First-principles data

| crystal | symmetry | case | experiment | functional | remark | result |
|---|---|---|---|---|---|---|
| WMoTa2Ti4Si8 | Amm2, no. 38 | - | - | PET-MAD-S 1.6 (machine-learned potential) | - | compression modulus 159 GPa |
| LaSbTe | P4/nmm, no. 129 | - | - | PBE | - | average volume per atom 32.0 Å^3/atom |
| AlAuAsBr | Cc, no. 9 | (010) facet, 9.1 Å film | - | r2SCAN+D4 | - | E_vac − E_VBM 5.50 eV |
| Pt5InSi | P4/mmm | - | - | LDA | - | unit cell dimension a 3.929 angstrom; length of lattice vector c 7.012 angstrom |
| scandium orthotantalate | P21, no. 4 | - | - | PBE | doubtful: it includes the strain energy of another functional's geometry | ΔE_f -3.20 eV per atom |
| epsilon-tantalum(III) nitride | P-62m, no. 189 | - | TaN (phase not stated): formation enthalpy = -58.2 kcal/mol (298 K) | revPBE | doubtful: it includes the strain energy of another functional's geometry | ΔE_f -1.04 eV per atom |
| TiGe2O6 | C2, no. 5 | (001) facet, 11.6 Å film | - | HSEsol | - | electron affinity χ 4.34 eV |
| rock-salt AgBr | Fm-3m | (001) surface, 14.6 Å film | bulk AgBr (phase not stated): smallest direct gap = 4.44 eV (4.2 K, exciton peak plus binding energy, optical absorption) | LDA | - | calculated lowest direct bandgap 1.929 eV |